Q: What does r2SCAN molecular dynamics give for the recoil ejection of H from the surface of H-passivated Si(100)-2×1 (one H on every dimer atom) after an uptake of 2.5 HF/nm² (H recoil perpendicular to and away from the surface, site 0.31 Å below the outermost atom, 1 H–Si surface bond, cell area 1.18 nm², 0 K) (remark: this method missed its lab check on differences between elements' cohesive energies; from the kinematics of one elastic head-on hit from behind, so not a sputtering threshold)?
A: The minimum He ion energy to give the threshold recoil is 5.62 eV, the minimum Ne ion energy to give the threshold recoil is 19.9 eV, the minimum Ar ion energy to give the threshold recoil is 37.6 eV, the minimum Kr ion energy to give the threshold recoil is 76.9 eV, the minimum Xe ion energy to give the threshold recoil is 119 eV and the minimum electron energy to give the threshold recoil is 1.66 keV.

Task: estimate the r2SCAN molecular dynamics result for the recoil ejection of In from the surface of clean In<sub>0.5</sub>Ga<sub>0.5</sub>As(110) surface (In bonded to 3 As atoms of the slab and 0.71 Å lower than the highest atom, initial velocity along the outward normal, 1.46 nm² supercell, T = 0 K) (remark: not checked against measurements; from the kinematics of one elastic head-on hit from behind, so not a sputtering threshold).
Answer: minimum He ion energy to give the threshold recoil 44.8 eV, minimum Ne ion energy to give the threshold recoil 11.5 eV, minimum Ar ion energy to give the threshold recoil 7.62 eV, minimum Kr ion energy to give the threshold recoil 5.98 eV, minimum Xe ion energy to give the threshold recoil 5.86 eV and minimum electron energy to give the threshold recoil 246 keV

Q: What does r2SCAN molecular dynamics give for the recoil ejection of Cu from the surface of Cl/Cu(110) at a coverage of 11.2 atoms/nm² (outward normal kick, Cu site with 3 Cu-Cu and 3 Cu-Cl bonds to the surface, 0.84 Å down from the uppermost atom, 0.72 nm² surface cell at 0 K) (remark: this method missed its lab check on differences between elements' cohesive energies; from the kinematics of one elastic head-on hit from behind, so not a sputtering threshold)?
A: The minimum He ion energy to give the threshold recoil is 21.2 eV, the minimum Ne ion energy to give the threshold recoil is 6.46 eV, the minimum Ar ion energy to give the threshold recoil is 4.99 eV, the minimum Kr ion energy to give the threshold recoil is 4.82 eV, the minimum Xe ion energy to give the threshold recoil is 5.38 eV and the minimum electron energy to give the threshold recoil is 122 keV.